crystal, system, theory, remark, isotropic ²⁷Al hyperfine coupling a [MHz], axial ²⁷Al hyperfine coupling b (A∥ = a + 2b) [MHz]
alpha-Al2O3, "tin substitutional on aluminum (SnAl), charge 0, spin 1/2, about C3 symmetry, nucleus: Al with 6 O at 1.82 to 1.99 Å, 3.19 Å from the atom with the most spin, mean of 3 alike", r²SCAN on HSE06 geometries, this charge is never the stable one; the isotropic part lacks core polarization, -2.61, 0.41
AlN, "missing aluminum atom (VAl), charge -2, spin 1/2, about Cs symmetry, nucleus: Al with 4 N at 1.88 to 1.90 Å, 4.62 Å from the atom with the most spin, mean of 2 alike", PBEsol on HSE06 geometries, the isotropic part lacks core polarization, -0.38, 1.20